Simulation summary

In$_{3}$Se$_{2}$S$_{2}$ [R3m], neutral S vacancy (V$_\text{S}$) (site 1 of 2), 28-atom host supercell | DFT-PBEsol | density of states within about 0.4 eV of the Fermi energy: 0.232 states/eV per atom
TiCo$_{2}$Al$_{2}$(11$\bar{2}$0) [R3m], 4.1 Å thick film | DFT-PBEsol | mean nearest-neighbor separation: 2.317 Å | height difference between the highest and lowest nuclei in the film: 3.109 Å | smallest interatomic separation: 2.165 Å
Sr$_{2}$B$_{2}$S$_{5}$ [P1], K dopant on a Sr site (K$_\text{Sr}$) (8-fold site), 1-in-8 replacement | DFT-PBEsol | substitution energy E$_{sub}$: 3.3 eV
Cu$_{2}$MnGeTe$_{4}$ [Fmm2] | DFT-PBEsol | density of states within about 0.4 eV of the Fermi energy: 0.305 states/eV per atom | electron spin polarization in an energy window around E$_{F}$: 8.69 % | maximum local spin moment: 3.867 μB
MgCdS2 [P-4m2] | TM | average volume per atom: 24 Å³/atom
Sr$_{4}$YSe$_{5}$ [I4/m], Hf dopant on a Sr site (Hf$_\text{Sr}$), 1-in-16 replacement | optB88-vdW (remark: doubtful: it includes the strain energy of another functional's geometry) | substitution energy E$_{sub}$: 3.4 eV
NiCu$_{2}$Al$_{2}$, film, in (010) orientation,, approximately 7 Å in thickness, {001}-oriented in the parent tetragonal frame, tin in place of the outermost aluminum | SG4 | E$_{vac}$ − E$_{F}$: 4.3 eV
Nb$_{2}$WMo$_{4}$ [Fmm2], Ta dopant on a Nb site (Ta$_\text{Nb}$) (next to 2 Mo, 4 Nb and 2 W), 12.5% Ta-doped | hybrid DFT (HSE06) | density of states within about 0.4 eV of the Fermi energy: 0.447 states/eV per atom